Calculated properties

According to r²SCAN, an ordered alloy with In on 1 of 16 Cu sites in Cu in Fm-3m (neutral Cu15In cell of symmetry Im-3m, in tension along [110], other stresses relaxed) has a distance between the Cu-Cu neighbours that the load stretches most (at 10% tensile strain) of 2.850 Å.